We ran DFT (PBEsol) on O(S) in scandium indium sulfide Sc2InS4 (space group #141) (substituted fraction x = 1/16) and found that its mean density of states in a window of roughly ±0.4 eV centred on E_F is 0.306 states/eV per atom.

When Lu(Hf) (site 2 of 2) in strontium calcium hafnium oxide Sr3CaHf4O12 (space group #6) (substituted fraction x = 1/8) is calculated with r2SCANh, the calculated widest gap in the density of states around E_F is 5.297 eV, the calculated gap between the highest occupied and lowest unoccupied levels is 0.000 eV, the cell spin magnetic moment is 1 μB and the largest on-site spin moment is 0.177 μB.

We ran DFT (PBEsol) on a film, in (100) orientation, of intermetallic Mg2ScSn3 (t_film ≈ 9 Å, surface ∥ parent {110}_tet, Zn replacing the outermost Mg) and found that its E_vac − E_F is 4.1 eV.

When S(O) (next to 2 Nb) in potassium niobium bismuth oxide K3Nb2BiO9 (space group #164) (substituted fraction x = 1/18) is calculated with DD-RSH-CAM, the calculated gap between the highest occupied and lowest unoccupied levels is 1.300 eV.

We ran DFT (PBEsol) on Cd substituting for Ta in MgTa2O6 (space group P42/mnm) (1 in 8) (remark: doubtful) and found that its energy of substitution is 11.9 eV.

When a (100) slab of Mn2Zr2CGe2 (space group #139) (9.5 Å thick layer) is calculated with DFT (PBEsol), the mean density of states in a window of roughly ±0.2 eV centred on E_F is 0.701 states/eV per atom, the degree of spin polarisation around E_F is -10.89 % and the largest on-site spin moment is 1.830 μB.

We ran DFT (PBEsol) on the lanthanum gold germanide La2AuGe (space group #225) and found that its bulk modulus B_0 is 69 GPa.

When a (11-20) slab of zirconium niobium ruthenium carbide ZrNbRuC (space group #187) (6.2 Å thick layer) is calculated with hybrid DFT (HSE06) (remark: doubtful: it includes the strain energy of another functional's geometry), the surface energy is 2.3 J/m2.

We ran DFT (PBEsol) on a neutral C vacancy (next to 6 Ta) in Zr2Ta2MoC5 (space group C2/m) (30-atom cell) and found that its mean density of states in a window of roughly ±0.4 eV centred on E_F is 0.301 states/eV per atom.

We ran hybrid DFT (HSE06) on a neutral Ti vacancy (site 2 of 3) in Ti5Pt3Ni2Ge5 (space group C2) (30-atom cell) and found that its calculated widest gap in the density of states around E_F is 0.231 eV and its calculated gap between the highest occupied and lowest unoccupied levels is 0.190 eV.

When intermetallic FeCo (space group #51) is calculated with DFT (PBEsol), the mean density of states in a window of roughly ±0.4 eV centred on E_F is 1.766 states/eV per atom, the degree of spin polarisation around E_F is 33.87 % and the largest on-site spin moment is 0.934 μB. When Fe0.5Co0.5 (alloy) is measured, the ordered moment is 2.9 μB (for Fe, neutron diffraction).

When a (100) slab of zinc chromium oxide Zn2Cr3O8 (space group #12) (9.5 Å thick layer) is calculated with DFT-LDA, the net spin moment is 0.5 μ_B/atom.

We ran r2SCAN+SOC on Sn(Mg) (next to 3 Ag, 4 Au, 6 Mg and 1 Rh) in intermetallic Mg4RhAu2Ag (space group #166) (substituted fraction x = 1/16) (remark: doubtful: it includes the strain energy of another functional's geometry) and found that its energy of substitution is 0.7 eV.

When a (10-10) slab of intermetallic Ca3PdIn3Sn2 (space group #189) (19.6 Å thick layer) is calculated with SevenNet-l3i5 (machine-learned potential), the surface energy is 0.5 J/m2.

We ran HISS on a (110) slab of tungsten manganese silicide WMn2Si (space group #225) (6.1 Å thick layer) and found that its net spin moment is 0.9 μ_B/atom.

We ran mBEEF on a (100) slab of titanium ruthenium boride Ti2RuB2 (space group #127) (11.6 Å thick layer) (remark: doubtful: it includes the strain energy of another functional's geometry) and found that its surface energy is 3.6 J/m2.

We ran r2SCAN+D3(BJ) on a sheet of Mo2Se3Te (space group Pm) (1 layer) (remark: doubtful) and found that its E_vac − E_VBM is 5.4 eV.

We ran rMS-RPBEl on intermetallic MnIr5 (space group #65) and found that its net spin moment is 0.3 μ_B/atom.

When Ge(Sn) (site 2 of 2) in magnesium cadmium tin oxide MgCd3Sn2O6 (space group #6) (substituted fraction x = 1/8) is calculated with HSE06+D3(BJ), the calculated widest gap in the density of states around E_F is 1.575 eV and the calculated gap between the highest occupied and lowest unoccupied levels is 1.575 eV.

We ran DFT (PBEsol) on Ge(Si) in Hf4SiN2 (space group #63) (substituted fraction x = 1/4) and found that its mean density of states in a window of roughly ±0.4 eV centred on E_F is 0.372 states/eV per atom.

We ran DFT (PBEsol) on a (11-20) slab of Mg2Cd3S3Te2 (space group #160) (8.5 Å thick layer) and found that its E_vac − E_VBM is 5.6 eV.

We ran DFT (r2SCAN) on Te(Br) in H6AlO4Br (space group #15) (substituted fraction x = 1/4) and found that its energy of substitution is 3.1 eV.

When intermetallic AgAl7 (space group #123) is calculated with v2-sregTM (remark: doubtful), the mean density of states in a window of roughly ±0.4 eV centred on E_F is 0.367 states/eV per atom.

When the gallium bismuth oxide GaBiO4 (space group #65) is calculated with hybrid DFT (HSE06), the calculated minimum direct band gap is 0.771 eV.